crystal & symmetry & system & functional & remark & result \\
\hline
the reaction Rh(EtCp)(chd)(g) + 9/4 CH3CH2OH(g) → Rh(s) + 9/4 CH2CO(g) + 13/2 C2H4(g) & - & chd: 1,3-cyclohexadiene & CCSD(T) with measured sublimation enthalpies & - & reaction enthalpy at 298 K 6.08 eV \\
cobalt aluminide & Pm-3m & freestanding 0.4-nm-thick (110)-oriented thin film, 2-layer slab & RPBE on rescaled PBEsol geometries & functionals differ widely on its moments & largest atomic magnetic moment 0.72 μB; lowest atomic magnetic moment (negative if opposed to the largest) -0.02 μB; net sum of the atomic magnetic moments (per 4-atom cell) 1.40 μB \\
gaseous MoSCl3⁻ & - & triplet, anion of: trichlorosulfidomolybdenum & B2GP-PLYP-D3(BJ)//ωB97X-D3(BJ) & the singlet is spin-contaminated, so the true gap is probably about twice this & electronic energy of the singlet relative to the triplet 0.31 eV \\
amorphous In-Ga-Zn oxide (In:Ga:Zn = 10:1:1) & - & O atom (neighbours In at 2.10 Å (which has 6 O), In at 2.17 Å (7 O), In at 2.26 Å (6 O), In at 2.58 Å (6 O)), defect-free, quenched sample 2, 1 eV broadening, energy scale calibrated to ZnO's measured peak & LAK with a full core hole on r2SCAN geometries & not checked against measurements; a learned potential made the glass & peak cross-section of the O K-edge absorption (1st of 2 peaks) 1.19 Mb; peak cross-section of the O K-edge absorption (2nd of 2 peaks) 0.70 Mb \\
elementary step Al(Me-AMD)Cl* → AlCl* + Me-AMD* over the Al–Rh-terminated (110) surface of RhAl & - & Me-amd: N,N'-dimethylacetamidinate & optB88-vdW//rev-vdW-DF2 & this method puts whole depositions too far uphill & reaction energy (each species adsorbed separately) 0.35 eV \\
fragmentation SiCl3N(CH3)2(a) → N(CH3)2(a) + SiCl3(a) on (210)-oriented TiSi with silicon termination (axis convention b < c < a) & - & - & harmonic transition-state theory on optB88-vdW//rev-vdW-DF2 & the same calculation in rev-vdW-DF2 missed its lab check on barriers; only an estimate, as no saddle converged & log10 of the forward rate constant in s⁻¹ (200 °C) 1.6; log10 of the forward rate constant in s⁻¹ (300 °C) 3.4; log10 of the forward rate constant in s⁻¹ (400 °C) 4.6; log10 of the backward rate constant in s⁻¹ (300 °C, per site at unit coverages) -4.0; log10 of the reaction probability per collision from the gas (300 °C) -5.7 \\
Mn + Nb system (two neutral atoms in free space) & - & for the lowest-energy unrestricted determinant found & scalar-relativistic r2SCAN & - & expectation value of S² (0.6 Å apart) 2.01; expectation value of S² (0.7 Å apart) 0.00; expectation value of S² (0.8 Å apart) 0.00; expectation value of S² (0.9 Å apart) 0.00; expectation value of S² (1 Å apart) 0.00; expectation value of S² (1.1 Å apart) 0.12 \\
amorphous oxide with a metal composition of In:Ga:Zn = 2:2:1 & - & O atom (bonded to 1 In and 2 Ga; 3.39 Å from the defect) at interstitial H (charge +1; as a hydroxyl; nearest metals Ga at 2.4 Å, Zn at 2.5 Å, Ga at 2.5 Å, Ga at 2.8 Å and In at 2.9 Å) & LAK on r2SCAN geometries & such values missed their lab check; a learned potential made the glass; includes a lasting rearrangement of the glass & quadrupole coupling C_Q of ¹⁷O 4.93 MHz \\